Simulation summary

With r2SCAN, we obtain for tetragonal NaO2Tb (I4_1/amd) a V/N of 13.7 Å³ per atom.
Calculations on monoclinic Na3O4Sb (P2/c) with r2SCAN yield a modulus of rigidity (G) of 51.5 GPa and a tensile modulus of 127 GPa.